Simulation summary

Ir2In2Al (space group C2/m) / N12 / electronic DOS in a window of about ±0.4 eV centered on the Fermi energy 0.336 states/eV per atom
Pb4HgSe2Te3 (space group R3m) / DFT-HSE06 (remark: without LO-TO splitting) / highest optical phonon frequency at Γ 139 cm-1
Zr<sub>3</sub>Ti<sub>3</sub>AgIn (space group R3) / DFT-PBEsol / V/N 19 Å³/atom
ordered Mg<sub>0.25</sub>Zn<sub>0.25</sub>Cd<sub>0.5</sub>S<sub>0.25</sub>Te<sub>0.75</sub> (space group Pm) / DFT-PBEsol / formation energy from the elements -0.5 eV per atom
WSSe (space group R3m), (0001) in-plane biaxial strain of +0.5% / DFT (LDA) / V/N 18 Å³/atom
ordered Hf<sub>0.5</sub>Zr<sub>1.5</sub>Ni (space group P4mm) / DFT-HSE06 / formation energy from the elements -0.2 eV per atom
GaIn<sub>4</sub>As<sub>3</sub>Bi<sub>2</sub> (space group R3m) / DFT-r2SCAN / formation energy from the elements -0.2 eV per atom
NiPd<sub>2</sub>Sn (space group P4/mmm) / DFT-PBEsol / electronic DOS in a window of about ±0.4 eV centered on the Fermi energy 0.654 states/eV per atom / arithmetic mean of the Voigt and Reuss shear moduli 72.50 GPa / E<sub>VRH</sub> 191.8 GPa / largest normal-mode wavenumber at the simulation cell's Brillouin-zone center 246.4 cm-1 / mixing enthalpy with respect to Pm-3m Pd<sub>3</sub>Sn and Pm-3m Ni<sub>3</sub>Sn 35.39 meV/atom / Poisson's ratio from the Hill-averaged bulk and shear moduli 0.323
CaLa<sub>2</sub>Au (space group R-3m) / DFT-PBEsol / stiffness matrix element C13 16.70 GPa / stiffness matrix element C33 48.80 GPa / stiffness matrix element C44 15.45 GPa / Poisson's ratio from the Hill-averaged bulk and shear moduli 0.334 / polycrystalline longitudinal sound velocity 2.302 km s⁻¹ / S-wave velocity of the polycrystalline material 1.149 km s⁻¹
VMoSi2 (space group Pmm2) / r2SCAN+rVV10 / formation energy from the elements -0.3 eV per atom
CuHgAl<sub>4</sub> (space group P4/mmm) / DFT-PBEsol (remark: doubtful: the cell and its end members may not have kept one structure) / mixing enthalpy with respect to Fm-3m HgAl<sub>2</sub> and Fm-3m CuAl<sub>2</sub> -3.43 meV/atom
LaGeTaO<sub>6</sub> (space group P-31c) / MACE-MPA-0 (machine-learned potential) / lowest ω<sub>opt</sub>(Γ) (< 0 if imaginary) 71.34 cm-1